* Al2As2Ga3P3 in Cm, monoclinic: PET-OMAD-S (machine-learned potential) mean atomic volume 21.2 Å³/atom
* potassium phosphide (K3P) in P63/mmc, hexagonal, (10-11) surface plane, t_film = 8.9 Å: r2SCAN ionisation energy 2.05 eV
* AlAs2In2P in Cm, monoclinic: PBE0 calculated largest gap near E_F 2.091 eV, calculated occupied-unoccupied gap 2.091 eV
* magnesium tin antimonide (MgSnSb2) in R3m, rhombohedral, neutral Cu at an interstitial site, 28 atoms/cell: PBEsol displacement d_max of the most displaced host atom 2.807 Å